DFT results

## interstitial oxygen in low-density amorphous InGaZnO$_4$ (4.75 g/cm³), site with a peroxide configuration at q = 0, O–Ga = 1.91 Å and O–In = 2.21 Å on one O, O–Zn = 2.06 Å and O–In = 2.22 Å on the other
HSE06 (relaxed in HSE06) results
remark: a learned potential made the glass; not checked against measurements, and a related check on crystals missed; the RPA puts such levels lower in energy; one site in one model
transition level ε(-2/0) measured down from the CBM: 1.13 eV